First-principles data

Crystal & Space group & Case & Theory & Result & experiment \\
\hline
wolframite-type InVO4 & P2/c & -0.75% biaxial strain in the (100) plane & r2SCAN & d_max from In to its first coordination shell 2.295 angstrom; perpendicular strain ε_⊥ along the (100) normal 0.701 % & - \\
TaSn & P2_13 & - & rMS-RPBEl & volume per atom 20 Å³ per atom & - \\
Sc4PAs3 & Cmmm & - & HSE06 & volume per atom 20 Å³ per atom & - \\
Au2Zn & Cmc2_1 & - & r2SCAN & calculated density 15.09 g cm⁻³; average distance from each atom to its closest neighbor 2.654 angstrom; unit cell dimension a 2.817 angstrom; b-axis length 9.493 angstrom; lattice parameter c 7.561 angstrom; Zn-site bond length averaged over the 11 nearest neighbours 2.809 angstrom & - \\
Ba4Hf3TiO12 & Amm2 & - & PBEsol & computed bandgap 3.0 eV & - \\
AgNi2In & P6_3/mmc & - & r²SCAN+rVV10 & volume per atom 15 Å³ per atom & - \\
Mo3SnS7Te & P3m1 & +0.5% uniaxial strain along [1-100] & rVV10 & electronic DOS in a window of about ±0.4 eV centered on the Fermi energy 0.117 states/eV per atom; strain energy E_s 0.241 meV/atom; uniaxial stress (tension positive) 0.747 GPa & - \\
Ag3Sn & Pm-3m & - & rSCAN & electronic DOS in a window of about ±0.4 eV centered on the Fermi energy 0.317 states/eV per atom & - \\
InGa4Sb2As3 & R3m & - & PBEsol & VRH shear modulus G 29.32 GPa; modulus of elasticity (Hill average) 74.97 GPa; single-crystal elastic constant C11 96.75 GPa; single-crystal elastic constant C12 38.37 GPa; single-crystal elastic constant C13 30.95 GPa; single-crystal elastic constant C33 114.0 GPa & - \\
AlB4N3P2 & R3m & - & r2SCAN & volume per atom 9 Å³ per atom & - \\
HfPt2S6 & C2/m & - & SCAN+rVV10 & computed bandgap 1.3 eV & - \\
AuSn2 & Pnnm & - & HSE06 & computed bandgap 0.0 eV & AuSn2 (Pbca): band gap = 0 eV (a metal, no gap) \\